formula & space group & theory & result \\
\hline
KBiGeS4 & P21/c & r2SCAN+rVV10 & m$_{e}$* at 8° from a 0.39 m_0; conduction-band effective mass along b 0.51 m_0; electron effective mass in a direction tilted 8 degrees from the perpendicular to the ab plane 4.6 m_0 \\
MoTeSe & P6$_{3}$mc & r2SCAN+rVV10 & m$_{e}$* (∥ ab) 0.60 m_0; effective electron mass in the c direction 0.57 m_0 \\
ZrLa$_{2}$SrO$_{6}$ & R3 & r2SCAN & m$_{e}$* (∥ ab) 1.2 m_0; effective electron mass in the c direction 0.63 m_0 \\
WSe2 & P-6m2 & r2SCAN+rVV10 & m$_{e}$* (∥ ab) 0.56 m_0; effective electron mass in the c direction 0.56 m_0 \\
Sr2Pt3O8 & C2/m & r2SCAN & conduction-band effective mass along b 1.3 m_0; electron m* at 6° relative to [10$\bar{1}$] 2.9 m_0; electron effective mass in a direction tilted 26 degrees from the perpendicular to the ab plane 5.7 m_0 \\
Al$_{3}$AgAs$_{2}$Se$_{2}$ & P$\bar{4}$m2 & r2SCAN & m$_{e}$* (∥ ab) 0.17 m_0; effective electron mass in the c direction 0.21 m_0 \\
olivine-type ScLiSiO$_{4}$ & - & r2SCAN & conduction-band effective mass along b 2.2 m_0; electron m* (∥ a) 5.0 m_0; effective electron mass in the c direction 7.8 m_0 \\
TlMnPdCl6 & P1 & r2SCAN+U+rVV10 & electron effective mass in a direction tilted 6 degrees from the perpendicular to the ab plane 1.8 m_0; m$_{e}$* at 6° from a 6.7 m_0; electron effective mass m* along a direction tilted 7° from the reciprocal axis b* 40 m_0 \\
TcAgNa$_{2}$F$_{8}$ & Cmmm & r2SCAN & effective electron mass in the c direction 1.4 m_0; electron m* (∥ a) 37 m_0 \\
PuBi$_{2}$Rb$_{3}$S$_{6}$ & C2/m & r2SCAN+rVV10 & electron m* (∥ a) 5.4 m_0; conduction-band effective mass along b 26 m_0 \\
CaK$_{2}$P$_{2}$O$_{6}$ & C2/m & r2SCAN & effective electron mass at 13° to the a* axis 0.59 m_0; conduction-band effective mass along b 0.67 m_0; effective electron mass at 13° to the c direction 1.0 m_0 \\
Fe$_{2}$O$_{7}$C$_{2}$ & C2/c & r2SCAN+U+rVV10 & electron m* (∥ a) 9.0 m_0; conduction-band effective mass along b 21 m_0 \\
K$_{3}$NbO$_{9}$As$_{2}$ & Pnma & r2SCAN & conduction-band effective mass along b 0.75 m_0 \\
KClF$_{6}$ & R$\bar{3}$ & r2SCAN & m$_{e}$* (∥ ab) 8.4 m_0; effective electron mass in the c direction 4.1 m_0 \\
AuCs$_{4}$H$_{2}$Cl & P2/m & r2SCAN+rVV10 & conduction-band effective mass along b 0.30 m_0; electron m* at 12° relative to [101] 0.57 m_0; electron m* at 12° relative to [10$\bar{1}$] 2.0 m_0 \\
cesium lanthanum manganese telluride CsLaMnTe3 & Cmcm, no. 63 & r2SCAN+rVV10 & effective electron mass in the c direction 1.9 m_0; electron m* (∥ a) 2.5 m_0; conduction-band effective mass along b 12 m_0 \\